Computed values

compound	symmetry	system	expt.	method	remark	specific surface energy [J m⁻²]
CdO	Fm-3m, no. 225	(001) surface plane, 20.9 Å thick film	CdO (Fm-3m): mean surface energy = 0.5 J/m² (rough surface enthalpy from heat of dissolution of powder, heat of solution calorimetry)	PW91	doubtful: it includes the strain energy of another functional's geometry	0.55
Hf6CN5	C2/m, no. 12	(100) surface plane, 20.3 Å thick film	-	DFT (LDA)	doubtful: it includes the strain energy of another functional's geometry	1.79
CoAgSn2	Pmn21, no. 31	(010) surface plane, 20.7 Å thick film	-	DFT-r2SCAN	doubtful: it includes the strain energy of another functional's geometry	0.65
ordered Na0.75Li0.25I	R-3m, no. 166	(10-10) surface plane, 3.9 Å thick film	-	WC	doubtful: it includes the strain energy of another functional's geometry	0.24
In2AsSb	P3m1	(11-20) surface, 8.9 Å film	-	PBE+D3(BJ)	-	0.48
LaB6	Pm-3m	(111) surface, 7.2 Å film	-	PET-OMat-S (machine-learned potential)	-	1.60
IrSi	P213	(001) surface, 7.1 Å film	-	DFT-PBEsol	-	1.59
TaReSi4	C2/m, no. 12	(100) surface plane, 11.9 Å thick film	-	DFT-PBE	-	1.99
Ba2InBi	Amm2, no. 38	(010) surface plane, 10.6 Å thick film	-	DFT-PBE	-	0.55
Li2CaSiO4	I-42m, no. 121	(100) surface plane, 10.0 Å thick film	-	rigid-ion Morse (force field)	-	1.24
YTaO4	I-4m2	(100) surface, 6.0 Å film	-	revPBE	-	0.77
PbCrO4	Cmmm, no. 65	(010) surface plane, 10.1 Å thick film	-	PET-OMat-S (machine-learned potential)	-	0.47
beta-MoGe2	I4/mmm	(101) surface, 12.4 Å film	-	PET-OMat-S (machine-learned potential)	-	1.46
PtPdGeSi	Pmc21, no. 26	(010) surface plane, 12.2 Å thick film	-	vdW-DF-C09	doubtful: it includes the strain energy of another functional's geometry	1.89
ThOS	P4/nmm, no. 129	(100) surface plane, 3.9 Å thick film	-	DFT-PBEsol	-	0.73
Ti4CN	Cmmm	(100) surface, 7.1 Å film	-	DFT-PBE	-	2.58
β-Sn3N4	-	(0001) surface plane, 5.2 Å thick film	-	DFT (LDA)	doubtful: it includes the strain energy of another functional's geometry	1.90
InBP2	R3m, no. 160	(11-20) surface plane, 3.6 Å thick film	-	DFT-PBEsol	-	0.25
RbKH2	R-3m	(11-20) surface, 8.3 Å film	-	PBE+D3(BJ)	doubtful: it includes the strain energy of another functional's geometry	0.36
TiCoSi	Pnma	(010) surface, 3.7 Å film	-	DFT-PBEsol	-	2.59
YNbO4	P2/c, no. 13	(001) surface plane, 10.5 Å thick film	-	MACE-MPA-0+D3(BJ) (machine-learned potential)	-	1.15
YNaOS	P3m1, no. 156	(11-20) surface plane, 6.4 Å thick film	-	SevenNet-0+D3(BJ) (machine-learned potential)	-	0.59
Cu2NiSn	Cmcm	(001) surface, 6.5 Å film	-	DFT-r2SCAN	doubtful: it includes the strain energy of another functional's geometry	1.24
PtSeTe	P3m1	(11-20) surface, 3.9 Å film	-	PET-OMAD-S (machine-learned potential)	-	0.72